| crystal | symmetry | functional | result |
|---|---|---|---|
| Na2MgI2Br2 | Cmmm | r2SCAN+rVV10 | nearest neighbours (Mg–Br) 2.72 Å; nearest neighbours (Mg–I) 2.93 Å; nearest neighbours (Na–Br) 2.96 Å |
| C15H8Cl4N2O | P-1 | r2SCAN+rVV10 | nearest neighbours (H–N) 1.05 Å; nearest neighbours (C–H) 1.08 Å; nearest neighbours (C–O) 1.24 Å; nearest neighbours (C–N) 1.30 Å; nearest neighbours (C–C) 1.38 Å; nearest neighbours (C–Cl) 1.72 Å |
| MgRhP (magnesium rhodium phosphide) | P-62m | r2SCAN | nearest neighbours (Rh–P) 2.42 Å; nearest neighbours (Mg–P) 2.66 Å |
| Mn4GeP | Pnma | r2SCAN | nearest neighbours (Mn–P) 2.37 Å; nearest neighbours (Mn–Ge) 2.42 Å |
| La8ScMg2 intermetallic | C2/m | r2SCAN | nearest neighbours (La–La) 3.49 Å; nearest neighbours (La–Mg) 3.51 Å; nearest neighbours (La–Sc) 3.56 Å |
| AgGaAl2 intermetallic | R-3m | r2SCAN | nearest neighbours (Ga–Al) 2.74 Å; nearest neighbours (Ag–Al) 2.76 Å |
| ScCr3O9 (scandium chromium oxide) | Cc | r2SCAN+U | nearest neighbours (Cr–O) 1.63 Å; nearest neighbours (Sc–O) 2.07 Å |
| ZrPd7 intermetallic | Fm-3m | r2SCAN | nearest neighbours (Pd–Pd) 2.80 Å; nearest neighbours (Zr–Pd) 2.80 Å |
| BaPtCuAl5 intermetallic | Imm2 | r2SCAN | nearest neighbours (Cu–Al) 2.34 Å; nearest neighbours (Pt–Al) 2.40 Å; nearest neighbours (Ba–Cu) 3.38 Å |
| MgTiZn2 intermetallic | P4/mmm | r2SCAN | nearest neighbours (Ti–Zn) 2.77 Å; nearest neighbours (Mg–Zn) 2.81 Å |
| SrGa2NpBr8 (strontium gallium neptunium bromide) | P2/m | r2SCAN+rVV10 | nearest neighbours (Np–Br) 2.71 Å; nearest neighbours (Ga–Br) 2.85 Å; nearest neighbours (Sr–Br) 3.01 Å |
| Sc7SnS5 (scandium tin sulfide) | Cmcm | r2SCAN | nearest neighbours (Sc–S) 2.52 Å; nearest neighbours (Sc–Sn) 2.92 Å |